Calculated properties

| crystal | system | method | remark | core-level Ru 3d5/2 binding-energy shift (relative to the substrate's own line) [eV] |
|---|---|---|---|---|
| clean (110)-oriented RuAl surface | surface Ru atom (bonded to 6 Al and 4 Ru, and to I of the adsorbate; level with the adsorbate-free surface's top heavy atom; one of 4 alike) beside intact adsorbed TiI4, coverage = 1.00/nm2 | RPBE ΔSCF on r2SCAN+rVV10 geometries | its lab check passed, but had no case like this; partly dissociated, with a bond stretched by over 18%; at best metastable, as a reacted form is lower | 0.02 |